Simulation summary

formula, space group, functional, average volume per atom [Å³/atom]
Bi2GaAu3, #139, GGA-PBEsol, 23